Simulation summary

Crystal & Case & Functional & Remark & Result \\
\hline
aqueous cleavage of the Si-O bond of SiH2(SiH3)-OH (a cluster model of silicon) by F⁻ & with 3 extra explicit water molecules and 1 M etchant, via an associative route & DLPNO-CCSD(T)/CBS//B3LYP-D4 plus ωB97M-V/SMD solvation & this method missed its lab check & G(TS1) − G(separated reactants) for Si–F formation at 25 °C 54.9 kJ mol⁻¹; G$_{rel}$ of the product complex (25 °C, reference: infinitely separated reactants) 89.3 kJ mol⁻¹ \\
α-cristobalite SiO$_{2}$(101) with a single-silanol density of 4.9 nm⁻² & reaction O-TaCl2(OH)2* + H2O → O-TaCl(OH)3* + HCl (co-reactant's ligand exchange; following O-H* + TaCl5 → O-TaCl4* + HCl and then O-TaCl4* + H2O → O-TaCl3(OH)* + HCl and then O-TaCl3(OH)* + H2O → O-TaCl2(OH)2* + HCl; the grafted Ta is bonded to one O and one OH of the surface), 1.63 nm² supercell & HSE06-D3(BJ)//r2SCAN+rVV10 & the saddle may be that of another motion & calculated thin-slab E$_{g}$ at the TS including surface states 5.68 eV \\